DFT results

1. In3NiPt2La3 in P31m, #157: r²SCAN density of states within about 0.4 eV of the Fermi level 0.644 states/eV per atom
2. Ti2SiGe3 in C222, #21, Ga on the Si site (GaSi), 1-in-6 replacement: LDA density of states within about 0.4 eV of the Fermi level 0.419 states/eV per atom
3. RhFe5 in P-3m1, #164: PBEsol density of states within about 0.4 eV of the Fermi level 0.842 states/eV per atom, spin polarisation near the Fermi level 8.73 %, largest spin moment on one atom 2.625 μB
4. ZrHfSi4 in P-1, #2: vdW-DF2 density of states within about 0.4 eV of the Fermi level 0.314 states/eV per atom, energy of mixing from HfSi2 and ZrSi2 in the Cmcm structure 0.044 meV/atom